First-principles data

Compound	Method	Remark	Result
W (110)/Pt-terminated PtCoO2 (0001)	r2SCAN+rVV10	this method failed its lab check	interface separation energy 7.05 J m-2; adhesion energy W_ad (capped at twice the metal's surface energy) 7.05 J m-2; contact angle 37 °
GaSb/Cd0.4375Mg0.5625Se on GaSb(110)	HSE06 + SOC	-	VBM of GaSb relative to Cd0.4375Mg0.5625Se 1.989 eV; calculated band gap E_g of GaSb 0.593 eV; calculated band gap E_g of Cd0.4375Mg0.5625Se 2.331 eV
hexagonal Pt2Ge (10-10)/rhombohedral BaNiF6 (10-10) interface	r2SCAN+rVV10	this method failed a lab check: work of separation	work of separation per unit area 0.98 J m-2
tetragonal VNi3 (001)/cubic BN (110) interface	r2SCAN+rVV10	this method failed a lab check: work of separation	work of separation per unit area 3.15 J m-2
monolayer MoTeSe stacked on monolayer PtSe2	r2SCAN+rVV10	-	E_bind 16.22 meV/Å^2; interlayer distance 3.442 Å; interface dipole Δ -0.025 eV
Pd (111)/AlN (11−20)	r2SCAN+rVV10	this method failed its lab check	interface separation energy 2.26 J m-2; adhesion energy W_ad (capped at twice the metal's surface energy) 2.26 J m-2; contact angle 79 °
I4/mmm La2BiO2(103) on Fm-3m Li2S(110)	r2SCAN+rVV10	-	shortest nearest-neighbor distance across the interface 1.91 Å; interface dipole Δ -0.10 eV
AlAs0.125Sb0.875/In0.125Ga0.875Sb on GaSb(001)	HSE06 + SOC	-	CBM of In0.125Ga0.875Sb relative to AlAs0.125Sb0.875 -0.507 eV; VBM of AlAs0.125Sb0.875 relative to In0.125Ga0.875Sb -0.548 eV; calculated band gap E_g of AlAs0.125Sb0.875 1.508 eV; calculated band gap E_g of In0.125Ga0.875Sb 0.453 eV
cubic NbN (100)/rhombohedral AlF3 (01-12) Schottky contact	r2SCAN+rVV10 with HSE06 band edges	this method failed a lab check: a barrier's change between two metals on one substrate	Schottky barrier Φ_n 2.54 eV; Schottky barrier Φ_p 8.20 eV
LaPt2 deposited on β-Ga2O3 (100)	r2SCAN with HSE06 band edges	this method failed its lab check	Schottky barrier Φ_n 0.19 eV; Schottky barrier Φ_p 4.00 eV
hexagonal BaNiO3 (11-20)/tetragonal HgCdTe2 (100) [zincblende (110)] interface	r2SCAN+rVV10	-	work of separation per unit area 0.48 J m-2; shortest nearest-neighbor distance across the interface 2.05 Å; interface dipole Δ -0.04 eV
Pd(111) on Ta2O5(100) (B-type pentoxide structure)	r2SCAN+rVV10	this method failed a lab check: a work of adhesion's change between two substrates	interface separation energy 1.03 J m-2; adhesion energy W_ad (capped at twice the metal's surface energy) 1.03 J m-2; contact angle 117 °
Ba0.5Sr0.5HfO3/BaSn0.25Ti0.75O3 heterojunction on a (001) Ba0.5Sr0.5HfO3 substrate	a dielectric-dependent hybrid + SOC	-	VBM of Ba0.5Sr0.5HfO3 relative to BaSn0.25Ti0.75O3 -0.669 eV; calculated band gap E_g of Ba0.5Sr0.5HfO3 6.000 eV; calculated band gap E_g of BaSn0.25Ti0.75O3 3.324 eV
Ba0.5Pb0.5TiO3/LaScO3 heterojunction on a (001) Ba0.5Pb0.5TiO3 substrate	a dielectric-dependent hybrid + SOC	-	VBM of Ba0.5Pb0.5TiO3 relative to LaScO3 0.783 eV; calculated band gap E_g of Ba0.5Pb0.5TiO3 2.553 eV; calculated band gap E_g of LaScO3 6.208 eV
P42/n Nb3Si(110) on R-3c AlF3(01-12)	r2SCAN+rVV10	-	shortest nearest-neighbor distance across the interface 2.24 Å; interface dipole Δ -1.46 eV
ScSi deposited on Si (110), with Zn segregated at the interface	r2SCAN with HSE06 band edges	this method failed its lab check	Schottky barrier Φ_n 0.55 eV; Schottky barrier Φ_p 0.57 eV